First-principles data

r2SCAN+SOC predicts that the (1 0 0) HfZrSn surface in Pnma (t_film = 11.7 Å) has a density of states within about 0.2 eV of the Fermi level of 1.038 states/eV per atom.

r²SCAN gives the (10-10) surface of Ni6Cu3Sn2Sb in P-3m1 (3.6 Å film) a density of states within about 0.2 eV of the Fermi level of 0.622 states/eV per atom.

TM gives the (1 0 0) CaRu2C2 surface in I4/mmm (t_film = 3.8 Å) a density of states within about 0.2 eV of the Fermi level of 0.491 states/eV per atom.

TM predicts that a sheet of V2Se in P4/nmm (1 ML) has a density of states within about 0.2 eV of the Fermi level of 0.855 states/eV per atom.

PBEsol predicts that the (1 0 0) TaFeSi surface in Pnma (t_film = 9.2 Å) has a density of states within about 0.2 eV of the Fermi level of 0.814 states/eV per atom, a spin polarisation near the Fermi level of -11.82 % and a largest spin moment on one atom of 1.133 μB.

PBEsol predicts that the (1 0 0) LuCo2Ge2 surface in I4/mmm (t_film = 3.9 Å) has a density of states within about 0.2 eV of the Fermi level of 0.995 states/eV per atom.

HISS gives the (10-10) BaAu5 surface in P6/mmm (t_film = 8.0 Å) a density of states within about 0.2 eV of the Fermi level of 0.455 states/eV per atom.

r²SCAN predicts that the (11-20) PtCu2Al2 surface in P3m1 (t_film = 6.1 Å) has a density of states within about 0.2 eV of the Fermi level of 0.387 states/eV per atom.